Computed values

r2SCAN with a full core hole predicts that an O atom (neighbours Ga at 1.79 Å (which has 4 O), Ga at 1.79 Å (4 O); 2.98 Å from the defect) at an O vacancy (charge +2; the missing O was bonded to 2 In and 2 Zn; nearest metals Zn at 2.3 Å, Zn at 3.1 Å, In at 3.1 Å and In at 3.2 Å) in InGaZnO4 (amorphous, low density, 5.24 g/cm³) (spectral broadening 1 eV, measured ZnO peak used as the energy calibration standard) (remark: such values missed their lab check; a learned potential made the glass) has an O K-edge absorption onset at a cross section of 0.25 Mb of 531.47 eV, an O K-edge XAS centroid (528–548 eV) of 538.40 eV, an O K-edge XAS peak position (1st of 4 peaks) of 535.0 eV, an O K-edge absorption peak energy (2nd of 4 peaks) of 537.1 eV, an oxygen K-edge NEXAFS peak position (3rd peak out of 4) of 541.0 eV and an O K-edge XAS peak position (4th of 4 peaks) of 543.2 eV.